Relaxed structures from a DFT study of a free-standing (0001) film of 6 cation layers cut from wurtzite (P63mc) GaN; 2×2 cell, with 2 × (NH2⁻ added on the positive face and H⁺ added on the negative face) per 35 Å² cell

They can include metastable forms, forms that only their symmetry keeps from distorting, and reference structures, such as a clean host or a free molecule. Many lattices were held, and may come from another functional. Learned potentials proposed many of the starting structures, and made any amorphous part.

A film (24 Ga, 6 H and 26 N atoms), relaxed in r2SCAN+rVV10:
56
Lattice="6.3693 0 0 3.1847 5.516 0 0 0 30.9" pbc="T T F"
H 3.174 1.818 7.012
H 6.36 1.817 7.012
N 3.175 1.84 8.033
N 6.36 1.84 8.033
N 4.768 4.592 8.086
N 7.953 4.591 8.088
Ga 3.176 3.732 8.534
Ga 6.36 3.732 8.534
Ga 1.583 0.864 8.58
Ga 4.767 0.865 8.579
N 1.584 0.928 10.587
N 4.767 0.928 10.587
N 3.176 3.658 10.601
N 6.36 3.657 10.6
Ga 4.769 4.584 11.114
Ga 7.952 4.584 11.112
Ga 3.176 1.84 11.167
Ga 6.36 1.839 11.164
N 3.177 1.829 13.183
N 6.36 1.828 13.177
N 4.772 4.595 13.165
N 7.954 4.593 13.161
Ga 1.582 0.912 13.725
Ga 4.77 0.908 13.724
Ga 3.178 3.676 13.71
Ga 6.364 3.672 13.71
N 3.181 3.673 15.742
N 6.367 3.661 15.747
N 1.579 0.921 15.754
N 4.769 0.911 15.754
Ga 3.177 1.836 16.293
Ga 6.354 1.829 16.311
Ga 4.778 4.593 16.285
Ga 7.956 4.586 16.294
N 3.176 1.838 18.32
N 4.796 4.602 18.281
N 7.96 4.583 18.321
N 6.337 1.816 18.408
Ga 1.605 0.9 18.885
Ga 4.719 0.882 18.886
Ga 3.213 3.689 18.863
Ga 6.363 3.691 18.887
N 3.272 3.721 20.792
N 1.584 0.924 20.912
N 6.375 3.659 20.913
N 4.666 0.849 21.208
Ga 6.297 1.79 21.163
Ga 4.813 4.611 21.547
Ga 3.073 1.96 21.568
Ga 8.017 4.43 21.569
N 2.196 3.099 23.082
N 4.759 4.579 23.46
H 2.977 3.55 23.588
H 7.915 2.723 23.771
H 5.545 4.097 23.887
H 4.734 5.501 23.888

A film (24 Ga, 6 H and 26 N atoms), relaxed in r2SCAN+rVV10:
56
Lattice="6.3693 0 0 3.1847 5.516 0 0 0 30.9" pbc="T T F"
H 3.176 1.809 6.98
H 6.362 1.807 6.98
N 3.177 1.83 8.001
N 6.361 1.83 8.001
N 4.769 4.582 8.055
N 7.954 4.582 8.056
Ga 1.584 0.855 8.548
Ga 4.769 0.855 8.547
Ga 3.177 3.722 8.504
Ga 6.361 3.722 8.503
N 1.585 0.918 10.555
N 4.768 0.918 10.554
N 3.177 3.647 10.569
N 6.361 3.647 10.567
Ga 3.177 1.829 11.135
Ga 6.361 1.829 11.132
Ga 4.77 4.574 11.082
Ga 7.953 4.574 11.08
N 3.177 1.818 13.149
N 6.36 1.817 13.144
N 4.772 4.584 13.132
N 7.954 4.582 13.127
Ga 1.583 0.9 13.693
Ga 4.77 0.897 13.691
Ga 3.178 3.666 13.675
Ga 6.364 3.661 13.676
N 1.578 0.911 15.72
N 4.767 0.901 15.719
N 3.18 3.663 15.704
N 6.367 3.651 15.712
Ga 4.776 4.582 16.248
Ga 3.176 1.827 16.258
Ga 6.352 1.818 16.275
Ga 7.957 4.576 16.258
N 4.793 4.592 18.244
N 3.175 1.831 18.283
N 7.961 4.573 18.283
N 6.334 1.806 18.365
Ga 1.603 0.892 18.841
Ga 4.716 0.872 18.848
Ga 3.212 3.681 18.835
Ga 6.363 3.681 18.843
N 3.267 3.71 20.768
N 1.58 0.916 20.861
N 6.374 3.646 20.862
Ga 6.294 1.78 21.112
N 4.664 0.839 21.153
Ga 3.069 1.937 21.529
Ga 8.003 4.425 21.53
Ga 4.817 4.605 21.5
N 2.176 3.078 23.043
N 5.092 4.762 23.372
H 2.914 3.505 23.606
H 7.868 2.687 23.698
H 5.296 3.931 23.916
H 4.474 5.35 23.92
